First-principles data

Formula; Case; Functional; Remark; Isotropic ⁴⁷Ti hyperfine coupling a [MHz]; Axial ⁴⁷Ti hyperfine coupling b (A∥ = a + 2b) [MHz]
anatase (TiO2); point defect Cr_Ti, charge 0, spin 1, about C2v symmetry, nucleus: Ti with 6 O at 1.94 to 1.98 Å, 3.75 Å from the atom with the most spin, mean of 2 alike; DD-PBE0 on HSE06 geometries; hardly checked against measurements for such a metal; 0.73; -0.08